Computed values

r2SCAN run on SnCs2Ge3O9 (space group P6_3/m) (remark: no self-trapped carrier was found) finished: stabilization energy due to electron self-trapping = 0.00 eV, electron self-trapping energy at a metal or metalloid site = 0.00 eV